{"formula": "La₂NiAl₄Ge₂", "sg": "#139", "case": "calcium incorporated on the lanthanum sublattice (Ca(La)), 1-in-8 replacement", "xc": "DFT (PBEsol)", "remark": "doubtful: it relaxed to a cell whose proportions differ from the given one's by over 8%", "density of states within about 0.4 eV of the Fermi level [states/eV per atom]": 0.434}
{"formula": "CoSn₂ (cobalt distannide)", "sg": "#140", "case": "gallium incorporated on the cobalt sublattice (Ga(Co)), 1-in-8 replacement", "xc": "DFT (PBEsol)", "substitution energy [eV]": 0.92}
{"formula": "α-lead(IV) oxide", "sg": "#60", "case": "gadolinium incorporated on the lead sublattice (Gd(Pb)), 1-in-8 replacement", "xc": "r2SCAN meta-GGA", "net spin moment of the cell [μB]": 6, "largest spin moment on one atom [μB]": 6.861}
{"formula": "fergusonite LuNbO4", "sg": "C2/c", "case": "Au substituting for Nb, 1 in 4", "xc": "r²SCAN+rVV10", "substitution energy [eV]": 12.15}
{"formula": "AlIn₂Se₃", "sg": "#1", "case": "two-dimensional crystal, 1 monolayer", "xc": "r²SCAN+D3(BJ)", "hole mass (harmonic mean over directions) [m_e]": 3.025}
{"formula": "Nb₅Te₄", "sg": "#87", "xc": "MACE-MPA-0 (machine-learned potential)", "energy of formation [eV/atom]": -0.40}
{"formula": "ZnAlPS", "case": "(112̄0) thin film, ≈13-Å-thick layer, indices in the ordered crystal's lattice basis", "xc": "DFT (PBEsol)", "calculated band gap [eV]": 1.69}
{"formula": "IrNi", "sg": "#166", "case": "gold incorporated on the nickel sublattice (Au(Ni)), 1-in-16 replacement", "xc": "HSE06 hybrid DFT", "density of states within about 0.4 eV of the Fermi level [states/eV per atom]": 0.804}
{"formula": "Zr₂NiZn₃ (101̄0) surface", "sg": "#194", "case": "8.8 Å thick layer", "xc": "HSE06 hybrid DFT", "remark": "doubtful: it includes the strain energy of another functional's geometry", "surface energy [J/m2]": 1.47}
{"formula": "Hf₂Zn", "sg": "#139", "case": "titanium incorporated on the hafnium sublattice (Ti(Hf)), 1-in-18 replacement", "xc": "r²SCAN+SOC", "remark": "doubtful: it includes the strain energy of another functional's geometry", "substitution energy [eV]": 0.15}
{"formula": "BaLaF₅", "sg": "#15", "case": "potassium incorporated on the barium sublattice (K(Ba)), 1-in-6 replacement", "xc": "DFT (PBEsol)", "remark": "doubtful: the moment doesn't fit the electron count, so bands are partly filled on this k-mesh", "net spin moment of the cell [μB]": 0.854, "largest spin moment on one atom [μB]": 0.049}
{"formula": "GaPO₂S₂", "sg": "#1", "case": "arsenic incorporated on the phosphorus sublattice (As(P)), 1-in-6 replacement", "xc": "HSE06 hybrid DFT", "substitution energy [eV]": 2.41}
{"formula": "WNbS₄", "sg": "#187", "case": "iron incorporated on the niobium sublattice (Fe(Nb)), 1-in-4 replacement", "xc": "rev-vdW-DF2", "density of states within about 0.4 eV of the Fermi level [states/eV per atom]": 0.196}
{"formula": "ZnSnO₃ (zinc metastannate)", "sg": "#30", "case": "(010) slab, 11.7 Å thick layer", "xc": "rigid-ion Morse (force field)", "surface energy [J/m2]": 1.57}
{"formula": "BaCu", "sg": "R-3m", "case": "(11-20) surface, 6.6 Å film", "xc": "DFT (PBEsol)", "surface energy [J/m2]": 0.58}
{"formula": "Mg2Cd2STe3", "sg": "Cm", "case": "(010) surface, 8.9 Å film", "xc": "DFT (PBEsol)", "electron affinity [eV]": 3.74}